1. Fe3Pt4Ni2 (space group C2/m), (100) slab, film 7.8 angstroms in thickness: AM05 WF 4.26 eV